Calculated properties

| Compound | Symmetry | System | Method | Result |
|---|---|---|---|---|
| GaNbO4 (gallium niobate) | C2/m | (001) plane strained biaxially by -0.75% | PBEsol | lowest zone-center optical phonon frequency (negative if imaginary) 110.3 1/cm; ⟨ε_∞⟩ 4.558; direction-averaged n(0) 2.135 |
| ordered Cd0.25Hg0.75Te | I-42m | [001], [110] shear strain component = +4.5% | PBEsol | lowest zone-center optical phonon frequency (negative if imaginary) 20.61 1/cm |
| Sc3GaAlN5 | I4mm | - | r2SCAN | lowest zone-center optical phonon frequency (negative if imaginary) 55.33 1/cm |
| Sr4OSe3 | R-3m | - | optPBE-vdW | lowest zone-center optical phonon frequency (negative if imaginary) 56.30 1/cm |
| Au6Cu | P4/mmm | - | SevenNet-l3i5 (machine-learned potential) | lowest zone-center optical phonon frequency (negative if imaginary) 45.82 1/cm |
| Mg2Ge2P3Sb | C2 | - | PET-OMat-S+D3(BJ) (machine-learned potential) | lowest zone-center optical phonon frequency (negative if imaginary) 72.18 1/cm |
| V2S3 (vanadium(III) sulfide) | R-3c | - | PBEsol | lowest zone-center optical phonon frequency (negative if imaginary) 139.5 1/cm |
| BiSb3S4Te2 | Cm | -2% [010] uniaxial strain | r2SCAN+D3(BJ) | lowest zone-center optical phonon frequency (negative if imaginary) 41.68 1/cm |
| YPdP | P63/mmc | (0001) plane strained biaxially by +1% | PBEsol | lowest zone-center optical phonon frequency (negative if imaginary) 37.36 1/cm |
| BeCdGe2As4 | I-4 | -1% [001] uniaxial strain | r2SCAN | lowest zone-center optical phonon frequency (negative if imaginary) 70.48 1/cm |
| PtRuNi2Si2 | P4mm | - | r2SCAN | lowest zone-center optical phonon frequency (negative if imaginary) 107.1 1/cm |
| Ag3AuCu2Sn2 | Amm2 | - | PBEsol | lowest zone-center optical phonon frequency (negative if imaginary) 52.85 1/cm; total EPC strength λ 0.444; electronic mean free path at T = 300 K 9.074 nm |
| AcZn2VN4 | I-42m | +2% strain along [001], no Poisson relaxation | r2SCAN | lowest zone-center optical phonon frequency (negative if imaginary) 128.0 1/cm; ⟨ε_∞⟩ 8.054; direction-averaged n(0) 2.838 |
| La6MoO12 | R-3 | at 2 GPa | PBEsol | lowest zone-center optical phonon frequency (negative if imaginary) 85.99 1/cm; ⟨ε_∞⟩ 5.078; direction-averaged n(0) 2.253; extraordinary minus ordinary refractive index -0.080 |
| zinc-blende CdTe | F-43m | +1.6% uniaxial strain along [110] | PBEsol | lowest zone-center optical phonon frequency (negative if imaginary) 139.5 1/cm |
| SrSbNO2 | Ima2 | - | r2SCAN | lowest zone-center optical phonon frequency (negative if imaginary) -43.31 1/cm |
| MgRh5 | P-62m | - | HSE06 | lowest zone-center optical phonon frequency (negative if imaginary) 118.0 1/cm |
| Ba2Ni2SnSbGe4 | Amm2 | - | r2SCAN | lowest zone-center optical phonon frequency (negative if imaginary) 67.72 1/cm |
| chalcopyrite copper aluminum disulfide | - | (110) in-plane biaxial strain of +3%, no out-of-plane cell relaxation | PBEsol | lowest zone-center optical phonon frequency (negative if imaginary) 80.14 1/cm |
| Ca2SiSe5 | Cm | - | PBEsol | lowest zone-center optical phonon frequency (negative if imaginary) 54.48 1/cm |
| 1T-tantalum disulfide | P-3m1 | +3.6% [11-20] uniaxial strain | HSE06+D3(BJ) | lowest zone-center optical phonon frequency (negative if imaginary) 233.4 1/cm |
| half-Heusler MgCuSb | - | - | r2SCAN | lowest zone-center optical phonon frequency (negative if imaginary) 165.7 1/cm |
| Cs2MgC2O6 | R-3m | - | MACE-MPA-0 (machine-learned potential) | lowest zone-center optical phonon frequency (negative if imaginary) 46.12 1/cm |
| Ga5AlSb6 | P3m1 | - | PBEsol | lowest zone-center optical phonon frequency (negative if imaginary) 27.94 1/cm; mean κ_lat (T = 300 K) 21.34 W m-1 K-1; lattice thermal conductivity perpendicular to the c axis at 300 K 23.38 W m-1 K-1; isotropic average of the lattice thermal conductivity tensor at 300 K in the absence of isotopic disorder 21.75 W m-1 K-1 |
| PtFe2Ni | R-3m | - | PBEsol | lowest zone-center optical phonon frequency (negative if imaginary) 75.75 1/cm |
| Ni4AgAl5 | P4/mmm | - | PET-OMat-S (machine-learned potential) | lowest zone-center optical phonon frequency (negative if imaginary) 63.69 1/cm |
| PtAl4 | R-3m | - | r2SCAN | lowest zone-center optical phonon frequency (negative if imaginary) 89.50 1/cm |
| BaAg2Si2 | I4/mmm | - | PBEsol | lowest zone-center optical phonon frequency (negative if imaginary) 71.27 1/cm |
| Hf2PtAl3 | Cmmm | fixed Ti2PtAl3 cell | PBEsol | lowest zone-center optical phonon frequency (negative if imaginary) 115.6 1/cm |
| Ga3AlPAs3 | P3m1 | (0001) plane strained biaxially by -1% | HSE06 | lowest zone-center optical phonon frequency (negative if imaginary) 52.86 1/cm |
| ZrTiGe2O8 | Immm | - | rigid-ion Morse (force field) | lowest zone-center optical phonon frequency (negative if imaginary) 165.1 1/cm |
| SrPd2In | P63/mmc | +1% uniaxial strain along [11-20] | PBEsol | lowest zone-center optical phonon frequency (negative if imaginary) 37.90 1/cm |